DFT results

Compound  Symmetry  Case  Method  Remark  Result
RhSi  Pnma  antisite disorder, long-range order parameter 0.90, where 1 is ordered and 0 random, atoms at rest, averaged over directions  LDA + Kubo-Greenwood on PBEsol geometries  not checked against measurements; the host has few or slow carriers, so it may be off severalfold; a cell changed shape, which a film might not allow  ρ_0 238 μΩ·cm
gaseous Ti(NMe2)⁺  -  triplet, cation of: (dimethylamido)titanium  PBE0-D3(BJ)//ωB97X-D3(BJ)  the singlet is spin-contaminated, so the true gap is probably about twice this  singlet–triplet electronic energy gap (E_S − E_T) 0.41 eV
N(CH3)2 ligand loss from Al(N(CH3)2)(CH3)* to give Al(CH3)* and N(CH3)2* on aluminum-terminated γ-TiAl(110)  -  -  r2SCAN+rVV10//rev-vdW-DF2  the same calculation in rev-vdW-DF2 missed its lab check; the slab's lower magnetic state isn't used  reaction barrier measured from the adsorbed reactant 0.79 eV
P21/c HfO2 with 3.12% of the cations replaced by Be, charge-balanced by O vacancies at 1.56% site concentration  -  clamped to the polar phase's (001) plane at 0% biaxial strain, in its own lowest orientation, one quasi-random Hf31BeO63 cell  LDA  not checked against measurements  ⟨ε^S⟩, static relative permittivity 17.2; static relative permittivity perpendicular to the film plane, strain held fixed, long axis along the normal and twofold axis lying in the plane 14.4; one third of the trace of the optical dielectric tensor 4.92; smallest principal component of the clamped static dielectric tensor 14.2; intermediate principal value of the clamped static dielectric tensor 18.5; greatest principal value of the static relative permittivity tensor at zero strain change 19.0